Calculations on Cd(OH)Cl (P6_3mc) with r2SCAN+rVV10 yield an effective hole mass m_h* along the direction of largest mass of 3.31 m_e, an energy separation between the highest and second-highest valence bands at the VBM k-point of 0.00 eV, a closest approach in energy of the next band to the lowest conduction band in the vicinity of the CBM of 1.97 eV, a closest approach in energy of the top valence band to the next lower band around the VBM of 0.00 eV and an average in-plane electron effective mass of 0.33 m_e.